Simulation summary

Calculations on recoil-free γ-ray resonance absorption by ruthenium-99 in TiRuRh2 (space group P4/mmm, tetragonal) with r2SCAN meta-GGA yield a Ru isomer shift δ (vs. Ru metal) of -0.02 mm/s, an e²qQ for Ru of -0.03 mm/s, a principal EFG component Vzz at the Ru site of -0.43 ×10²¹ V/m² and an electric field gradient asymmetry η at the ruthenium nucleus of 0.00.

With r2SCAN meta-GGA, we obtain for Co5Zn (space group P-62m, hexagonal) a saturation magnetization of 1.53 T and a DOS spin polarization at EF of -50 %.

Calculations on Ir4Al8B (space group I41/acd, tetragonal) with r2SCAN meta-GGA yield a ρλ figure of merit along the worst transport axis of 87.3 ×10⁻¹⁶ Ω m².

With r2SCAN meta-GGA, we obtain for Rh2Sn (space group Pnma, orthorhombic) an unscreened plasma frequency of 2.85 eV, a √⟨v_F²⟩ of 3.12 ×10⁵ m/s, a ρ0 × λ of 21.3 ×10⁻¹⁶ Ω m², a lowest plasma frequency ωp of 2.55 eV, a highest plasma frequency ωp in any direction of 3.33 eV and a ρλ along the most favorable axis of 18.2 ×10⁻¹⁶ Ω m².

With HSE06 hybrid DFT, we obtain for MgNb2V2O8 (space group C2, monoclinic) a magnitude of the largest V magnetic moment within atomic spheres of 2.14 μ_B.

With r2SCAN meta-GGA, we obtain for Li4AlRhO6 (space group C2) a principal EFG component Vzz at the Al site of 0.12 ×10²¹ V/m², an electric field gradient asymmetry η at the aluminum nucleus of 0.29, an absolute value of eQV_zz/h at the aluminum nucleus of 0.441 MHz, a maximum aluminum nuclear quadrupole resonance (NQR) frequency of 0.130 MHz, a principal EFG component Vzz at the Rh site of -9.08 ×10²¹ V/m² and an electric field gradient asymmetry η at the rhodium nucleus of 0.17.

Calculations on SrGe2 (space group P63mc, hexagonal) with r2SCAN meta-GGA yield an average atomic basin volume of strontium from Bader analysis of 20.5 Å^3 and an average atomic basin volume of germanium from Bader analysis of 28.8 Å^3.

Calculations on SrCa3Zn4 (space group P4/mmm, tetragonal) with r2SCAN meta-GGA yield a modulus of rigidity of 21.7 GPa, an E-modulus of 53.6 GPa, a Poisson ratio of 0.24, a density ρ of 3.80 g/cm^3, a K of 33.9 GPa and a universal anisotropy index (5G_V/GR + KV/KR − 6) of 0.49.

With r²SCAN+U, we obtain for La3Co2ScO9 (space group P-3m1) a principal EFG component Vzz at the Co site of -0.098 ×10²¹ V/m², an electric field gradient asymmetry η at the cobalt nucleus of 0.00, an absolute value of eQV_zz/h at the cobalt nucleus of 0.998 MHz, a maximum cobalt nuclear quadrupole resonance (NQR) frequency of 0.214 MHz, a principal EFG component Vzz at the Sc site of -0.59 ×10²¹ V/m² and an electric field gradient asymmetry η at the scandium nucleus of 0.00.

Calculations on B2 ScMg (space group Pm-3m, cubic) with r2SCAN meta-GGA yield a density of states at the Fermi level of 1.01 per eV per atom.

Calculations on Zr3Ru2Au (space group P4/mmm) with r2SCAN meta-GGA yield a Fermi-level DOS projected onto Zr 4d orbitals (per eV per Zr atom) of 0.70, a Fermi-level DOS projected onto Ru 4d orbitals (per eV per Ru atom) of 0.32 and a Fermi-level DOS projected onto Au 5d orbitals (per eV per Au atom) of 0.13.

With HSE06 hybrid DFT, we obtain for K3La2YSe6 (space group C2/m, monoclinic) a calculated lowest direct bandgap of 3.22 eV, a calculated band gap including spin-orbit coupling of 2.77 eV and a calculated minimum vertical band gap in the presence of SOC of 3.20 eV.

Calculations on SrAgAsO4 (space group Cmcm, orthorhombic) with r2SCAN meta-GGA yield a principal EFG component Vzz at the As site of -1.87 ×10²¹ V/m², an electric field gradient asymmetry η at the arsenic nucleus of 0.89, an absolute value of eQV_zz/h at the arsenic nucleus of 14.1 MHz and a maximum arsenic nuclear quadrupole resonance (NQR) frequency of 7.91 MHz.

With r2SCAN meta-GGA, we obtain for Ti6ZnAl2 (space group C2/m, monoclinic) a density of states at the Fermi level of 0.58 per eV per atom.

Calculations on Tl2PbCl2F2 (space group I4/mmm, tetragonal) with r²SCAN+rVV10 yield a ΔEf of -1.72 eV/atom.

With r2SCAN meta-GGA, we obtain for Ag3BiS3 (space group R3c, rhombohedral) a modulus of rigidity of 10.0 GPa, an E-modulus of 27.3 GPa, a Poisson ratio of 0.36, a density ρ of 6.54 g/cm^3, a K of 30.6 GPa and a universal anisotropy index (5G_V/GR + KV/KR − 6) of 0.49.